DFT results

Calculations on a TiTaAl6(101) slab (space group P4/mmm, #123) with r²SCAN yield an electron work function of 4.3 eV.

Calculations on Ti3Pd4Zn4 (space group C2/m, #12) with r²SCAN yield a computed band-gap energy of 0.0 eV.